Computed values

formula & system & functional & remark & result \\
\hline
loss of one H atom from adsorbed CH2OH to the Ir(111) surface, leaving HCHO* and H* & - & RPBE//rev-vdW-DF2 & not checked against measurements & ΔE_r (each adsorbed species calculated separately) 0.12 eV \\
loss of one H atom from adsorbed CHNH2 to the Pt(111) surface, leaving CHNH* and H* & - & optB88-vdW//rev-vdW-DF2 & not checked against measurements & ΔE_r (each adsorbed species calculated separately) 0.17 eV \\
Si(100)-(2×1), with one H on each dimer atom & reaction Si-H* + MoO2Cl2 → Si-MoO2Cl* + HCl at a full inhibitor layer of butylphosphonic acid (bound by BuPO3H2 + H* → PC4H10O3* + H2; 5.1 per nm²), less one molecule per cell,, 1.18 nm² cell & rev-vdW-DF2//r2SCAN+rVV10 & not checked against measurements; the separated products may be too high & ΔE_rxn (separated reactants → separated products) 1.30 eV \\
Ta(C2H5)Cl4* + H* -> TaCl4* + C2H6* step on the Al-terminated Al3Ta(110) slab & - & rev-vdW-DF2 & this method puts whole depositions too far uphill; the program warned about an electronic state & ΔE_r (each adsorbed species calculated separately) -1.44 eV \\
reaction Si2H6* → 2 SiH3* on Sc/Si-terminated ScSi(010) (axes c < a < b) & - & rev-vdW-DF2 & not checked against measurements & ΔE_r (each adsorbed species calculated separately) -0.21 eV \\
the reaction PH* → H* + P* on Ni-terminated δ-Ni2Si(100) (axes b < a < c) & - & RPBE//rev-vdW-DF2 & not checked against measurements; the surface itself rearranges & ΔE_r (each adsorbed species calculated separately) -0.53 eV \\
amorphous TiO2 surface with an OH density of 4.1 nm⁻² & reaction O-H* + Ru(EtCp)(NC4H4) → O-Ru(NC4H4)* + EtCpH (Ru(EtCp)(NC4H4) = (ethylcyclopentadienyl)(pyrrolyl)ruthenium), in-plane cell area 1.46 nm² & optB88-vdW//r2SCAN+rVV10 & not checked against measurements; one patch of a glass that a learned potential made & reaction energy to the adsorbed products, relative to the separated reactants -0.23 eV \\
amorphous Ta2O5 surface with an OH density of 4.7 nm⁻² & reaction SiMe2(NMe2)2 → SiMe2(NMe2)* + NMe2* (SiMe2(NMe2)2 = bis(dimethylamino)dimethylsilane), in-plane cell area 1.27 nm² & optB88-vdW//r2SCAN+rVV10 & not checked against measurements; one patch of a glass that a learned potential made; the slab has a lower form & reaction energy to the adsorbed products, relative to the separated reactants -1.71 eV \\
loss of one H atom from adsorbed C2H4 to the Mo(111) surface, leaving CH2CH* and H* & - & RPBE//rev-vdW-DF2 & not checked against measurements & ΔE_r (each adsorbed species calculated separately) -0.07 eV \\
the reaction CHCN* → CH* + CN* on Si-terminated NiSi2(111) & - & RPBE//rev-vdW-DF2 & not checked against measurements & ΔE_r (each adsorbed species calculated separately) 0.68 eV \\
the reaction Mo(NH)I2* → Mo(NH)I* + I* on Mo/N-terminated β-Mo2N(001) & - & RPBE//rev-vdW-DF2 & this method puts whole depositions too far uphill; the program warned about an electronic state & ΔE_r (each adsorbed species calculated separately) -0.51 eV \\
elementary step Ru(cyclo[C(CHCH3)CHCHCHCHCH])(ads) → Ru(ads) + cyclo[C(CHCH3)CHCHCHCHCH](ads) on the Ru(10-11) surface & - & r2SCAN+rVV10//rev-vdW-DF2 & this method puts whole depositions too far uphill & ΔE_r (each adsorbed species calculated separately) -0.17 eV \\
bare tungsten(110) & reaction Mo(CO)6 → Mo(CO)5* + CO* at a full inhibitor layer of bis(dimethylamino)dimethylsilane (bound by SiMe2(NMe2)2 → SiC4H12N* + C2H6N*; 1.3 per nm²), in-plane cell area 1.48 nm² & rev-vdW-DF2//r2SCAN+rVV10 & not checked against measurements; other bonds change too; the inhibitors move aside, over an unknown barrier & reaction energy to the adsorbed products, relative to the separated reactants -1.92 eV \\
amorphous HfO2 surface with an OH density of 6.7 nm⁻² & reaction APTES → C9H22NO3Si* + H* (by N-H scission; APTES = (3-aminopropyl)triethoxysilane), in-plane cell area 1.19 nm² & optB88-vdW//r2SCAN+rVV10 & not checked against measurements; one patch of a glass that a learned potential made & ΔE_rxn (separated reactants → adsorbed products, surface annealed) -1.27 eV \\
surface reaction cyclo[C(CH2CH3)(SiCl2)CHCHCHCH](ads) → cyclo[C(CH2CH3)(SiCl)CHCHCHCH](ads) + Cl(ads) on IrSi(011) (Si termination, b < a < c setting) & - & r2SCAN+rVV10//rev-vdW-DF2 & not checked against measurements & ΔE_r (each adsorbed species calculated separately) -0.04 eV \\
decomposition CH3NCH* → CH3NC* + H* over Al-terminated γ-TiAl(110) & - & optB88-vdW//rev-vdW-DF2 & not checked against measurements & ΔE_r (each adsorbed species calculated separately) -0.41 eV \\